{"compound": "titanium phosphide TiP₂", "space_group": "I4/mcm", "system": "(110) face", "method": "the study of adsorption in BEEF-vdW (on RPBE's structures)", "BEEF-vdW ensemble uncertainty in the H adsorption energy [eV]": 0.05, "BEEF-vdW ensemble spread in ΔE_ads(OH) [eV]": 0.23, "BEEF-vdW ensemble uncertainty in the adsorption energy difference between H and OH [eV]": 0.21}